Q: What does r2SCAN-L give for the yttrium lutetium silver oxide YLu3Ag2O4 (space group Amm2, #38) (remark: doubtful: it includes the strain energy of another functional's geometry)?
A: The energy relative to the composition-weighted average of Y2AgO2 and Lu2AgO2 in their I4/mmm forms is 1.199 meV atom⁻¹.

Q: What does rVV10 give for the yttrium lutetium silver oxide YLuAgO2 (space group I4mm, #107) (remark: doubtful: it includes the strain energy of another functional's geometry)?
A: The energy relative to the composition-weighted average of Y2AgO2 and Lu2AgO2 in their I4/mmm forms is 1.880 meV atom⁻¹.